{"compound": "cubic TlGaSn7", "space_group": "P-43m, No. 215", "method": "r2SCAN+rVV10", "crystallographic density Dx [g/cm³]": 6.25, "energy relative to competing phases [meV atom⁻¹]": 105, "atomisation energy per atom [eV per atom]": 3.19, "DOS at EF [per eV per atom]": 0.08}
{"compound": "hexagonal ScSnSbS5", "space_group": "P63mc, No. 186", "method": "r2SCAN+rVV10", "volume per atom [Å3/atom]": 23.8}
{"compound": "In2Al3N5", "space_group": "C2", "method": "r²SCAN", "theoretical direct gap Eg^dir [eV]": 2.24}
{"compound": "trigonal W4Zn3", "space_group": "P321, No. 150", "method": "r²SCAN", "crystallographic density Dx [g/cm³]": 14.39, "energy relative to competing phases [meV atom⁻¹]": 33, "atomisation energy per atom [eV per atom]": 5.15, "DOS at EF [per eV per atom]": 0.27}
{"compound": "perovskite LaTaON2", "space_group": "Imma, No. 74", "method": "r2SCAN+rVV10", "formation energy [eV per atom]": -2.27}
{"compound": "hexagonal CaZrSe3", "space_group": "P6/mmm, No. 191", "method": "r²SCAN", "crystallographic density Dx [g/cm³]": 3.59, "energy relative to competing phases [meV atom⁻¹]": 232, "atomisation energy per atom [eV per atom]": 4.72, "DOS at EF [per eV per atom]": 0.02}
{"compound": "cubic Cu2Te", "method": "r²SCAN", "volume per atom [Å3/atom]": 19.1}
{"compound": "Zn3SnSe5", "space_group": "P21", "method": "r2SCAN+rVV10", "crystallographic density Dx [g/cm³]": 5.31, "energy relative to competing phases [meV atom⁻¹]": 28, "atomisation energy per atom [eV per atom]": 3.12}
{"compound": "W2Fe3Si", "space_group": "P63/mmc", "method": "r²SCAN", "volume per atom [Å3/atom]": 12.6}
{"compound": "monoclinic AgTaSb2S6", "space_group": "P21/c, No. 14", "method": "r2SCAN+rVV10", "formation energy [eV per atom]": -0.50}
{"compound": "trigonal CoTi2Te5", "space_group": "P-3m1, No. 164", "method": "PET-OMat, harmonic, on a structure that the potential relaxed and DFT didn't", "MLIP-predicted lowest ω_opt(Γ) (< 0 if imaginary) [cm^-1]": -27, "MLIP highest zone-center phonon frequency without the non-analytical correction [cm^-1]": 300, "minimum phonon frequency over cell-doubling q-points with a machine-learned interatomic potential (negative values denote imaginary frequencies) [cm^-1]": -87, "frequency of the most unstable phonon mode with a machine-learned interatomic potential (negative, or 0 if all modes are stable) [cm^-1]": -87, "upper limit of the phonon spectrum predicted by an ML potential [cm^-1]": 337}
{"compound": "tetragonal GdCoGe", "space_group": "P4/nmm, No. 129", "method": "r²SCAN", "formation energy [eV per atom]": -0.60}
{"compound": "cubic PaSc3Ir4Sb4", "space_group": "P-43m, No. 215", "method": "r²SCAN", "elastic shear modulus [GPa]": 56, "Young's modulus of elasticity [GPa]": 147}
{"compound": "cubic Ti3MoFe4", "space_group": "Im-3m, No. 229", "method": "r²SCAN", "B0 [GPa]": 129}
{"compound": "orthorhombic ScFe2GeC", "space_group": "Cmcm, No. 63", "method": "r²SCAN", "crystallographic density Dx [g/cm³]": 6.14, "atomisation energy per atom [eV per atom]": 5.28, "DOS at EF [per eV per atom]": 0.321}
{"compound": "monoclinic CoBi3(010) surface", "space_group": "P21/c, No. 14", "method": "r2SCAN+rVV10", "surface energy γ [J/m^2]": 0.31}
{"compound": "orthorhombic Ir3O5", "space_group": "Pmn21, No. 31", "method": "r²SCAN", "remark": "the magnetic order is undecided", "maximum atomic magnetic moment μ_max [μ_B]": 0.21, "Js [T]": 0.01, "magnitude of the spin polarisation of the Fermi-level density of states [%]": 3, "energy advantage of parallel spin alignment over the best alternative arrangement [meV per magnetic atom]": 0.0}
{"compound": "tetragonal Sc5Pd2H6", "space_group": "I4/mmm, No. 139", "method": "r²SCAN", "remark": "the crystal is unstable", "H2 release energy [eV per molecule]": 2.03}
{"compound": "Co2Rh", "space_group": "I4/mmm", "method": "r²SCAN", "elastic shear modulus [GPa]": 87, "Young's modulus of elasticity [GPa]": 229}
{"compound": "rhombohedral Gd3InO6(21-34) surface", "space_group": "R-3, No. 148", "method": "r²SCAN", "surface energy γ [J/m^2]": 1.24}
{"compound": "V3CrGa2N2", "space_group": "P3m1", "system": "double counting: following, bands: r2scan, kelvin: 600", "method": "r2SCAN+DMFT at 600 K, paramagnetic", "energy gap from paramagnetic DMFT [eV]": 0.0, "DMFT local moment m_loc on long timescales [μ_B]": 1.76, "instantaneous local moment from dynamical mean-field theory [μ_B]": 2.55}
{"compound": "cubic Ti15Mn8Co8Ga", "space_group": "F-43m, No. 216", "method": "r²SCAN", "crystallographic density Dx [g/cm³]": 6.91, "energy relative to competing phases [meV atom⁻¹]": 46, "atomisation energy per atom [eV per atom]": 4.54, "DOS at EF [per eV per atom]": 0.14}
{"compound": "hexagonal ordered Zr0.5Ti0.5Mn2", "space_group": "P63mc, No. 186", "method": "PBEsol", "formation energy [eV per atom]": -0.21}
{"compound": "tetragonal LiCuMnGeO4", "space_group": "I-4, No. 82", "system": "start: HSE06", "method": "spin-polarised G0W0 from HSE06 (with r2SCAN+U's spin-orbit coupling added)", "QP band gap Eg (G0W0/HSE06, with SOC) [eV]": 2.17, "conduction band edge spin splitting (HSE06+G0W0 with SOC) [eV]": 0.00, "separation between the CBM and the lowest empty d state in spin-orbit-corrected one-shot GW starting from HSE06 [eV]": 3.40}
{"compound": "orthorhombic BeAlVSiO6", "space_group": "Pna21, No. 33", "method": "r2SCAN+U", "maximum atomic magnetic moment μ_max [μ_B]": 1.51, "Js [T]": 0.00, "energy advantage of parallel spin alignment over the best alternative arrangement [meV per magnetic atom]": -2}
{"compound": "monoclinic K3TiMn2Sb3Te(111) surface", "space_group": "Cm, No. 8", "method": "r2SCAN+rVV10", "remark": "may be polar", "surface energy γ [J/m^2]": 0.38}
{"compound": "CuZnO2", "space_group": "Pnnm", "method": "r2SCAN+U", "maximum atomic magnetic moment μ_max [μ_B]": 0.65, "Js [T]": 0.00, "energy advantage of parallel spin alignment over the best alternative arrangement [meV per magnetic atom]": -10.1}
{"compound": "orthorhombic Ni2Si", "experiment": "Young's modulus = 160.88 GPa", "method": "r²SCAN", "elastic shear modulus [GPa]": 72, "Young's modulus of elasticity [GPa]": 195}
{"compound": "cubic Rb2KP(100) surface", "space_group": "F-43m, No. 216", "method": "r²SCAN", "remark": "may be polar", "surface energy γ [J/m^2]": 0.48}
{"compound": "trigonal HgSn2As2(10-10) surface", "space_group": "P-3m1, No. 164", "method": "r2SCAN+rVV10", "surface energy γ [J/m^2]": 0.39}
{"compound": "orthorhombic LaTiO3", "space_group": "Pnma, No. 62", "system": "bands: r2scan, kelvin: 600", "method": "r2SCAN+DMFT on the frontier bands at 600 K", "instantaneous local moment √⟨m_z²⟩ from DMFT for the frontier bands [μ_B]": 1}
{"compound": "rhombohedral KCrTe2", "space_group": "R-3m, No. 166", "method": "HSE06", "theoretical energy gap [eV]": 0.72}